Computed values

* amorphous HfO₂ with 6.7 OH/nm², reaction O-H* + Si3H8 → O-SiH2(SiH3)* + SiH4, 1.19 nm² cell, gas at 10 Pa: transition-state theory on optB88-vdW//r²SCAN+rVV10 (remark: r2SCAN+rVV10 missed its lab check on sticking probabilities; one patch of a glass that a learned potential made; with estimated vibrations) common logarithm of the forward reaction rate coefficient (per second, from the adsorbed state) at 250 °C -0.7